Simulation summary

Task: estimate the r2SCAN+D4 result for GaIrSe3 in R3m.
Answer: magnetic moment 0.00 Bohr magnetons per atom

Task: estimate the r2SCAN result for MgZnAsI in #156.
Answer: magnetic moment 0.00 Bohr magnetons per atom

Q: What does r2SCAN+rVV10 give for RuSiSe in #14?
A: The magnetic moment is 0.00 Bohr magnetons per atom.

Task: estimate the r2SCAN result for TbBeGeH in #129 (remark: 4f moments left out).
Answer: magnetic moment 0.00 Bohr magnetons per atom

Task: estimate the HSE06 result for RbGaSi7P2 in #6.
Answer: magnetic moment 0.00 Bohr magnetons per atom

Task: estimate the r2SCAN result for SrCa2Al2Ge2 in #71.
Answer: magnetic moment 0.00 Bohr magnetons per atom

Task: estimate the HSE06 result for Hf3TiO2N4 in #73.
Answer: magnetic moment 0.00 Bohr magnetons per atom

Task: estimate the r2SCAN+rVV10 result for (SF3)(BF4) (trifluorosulfonium tetrafluoroborate) in #19.
Answer: magnetic moment 0.00 Bohr magnetons per atom

Task: estimate the HSE06+D3 result for XeF2 (xenon(II) fluoride) in #194.
Answer: magnetic moment 0.00 Bohr magnetons per atom

Q: What does r2SCAN+U give for TiVO3 in #12?
A: The magnetic moment is 0.00 Bohr magnetons per atom.

Task: estimate the r2SCAN result for Cs4HgGa12Sb6P4 in #146.
Answer: magnetic moment 0.00 Bohr magnetons per atom

Task: estimate the r2SCAN result for Sr3AgHClF3 in #44.
Answer: magnetic moment 0.00 Bohr magnetons per atom

Task: estimate the HSE06+D3 result for MgTe in F-43m.
Answer: magnetic moment 0.00 Bohr magnetons per atom

Q: What does HSEsol give for CoMnSe2 in #122?
A: The magnetic moment is 0.50 Bohr magnetons per atom.

Task: estimate the PBEsol result for Sn4WO11 in #2.
Answer: magnetic moment 0.00 Bohr magnetons per atom

Q: What does r2SCAN give for MgZnBe2Te4 in #82?
A: The magnetic moment is 0.00 Bohr magnetons per atom.